According to hybrid DFT (HSE06), a Zn-on-La substitution in A-type lanthanum(III) oxide (charge +2, spin 3/2, about C3v symmetry, nucleus: La with 7 O at 2.32 to 2.78 Å, 5.33 Å from the atom with the most spin, mean of 3 alike) (remark: a lower, rearranged state exists; the ground state is unsure; the isotropic part lacks core polarization) has an isotropic hyperfine constant a_iso of ¹³⁹La of 0.91 MHz and a b(¹³⁹La) (A∥ = a_iso + 2b) of 0.45 MHz.